Calculations on In4GaAs4Sb (space group Imm2) with PBEsol yield a cell volume per atom of 28.3 A^3/atom.
Calculations on strontium hafnate (space group Ima2) with r2SCAN yield a cell volume per atom of 14.9 A^3/atom.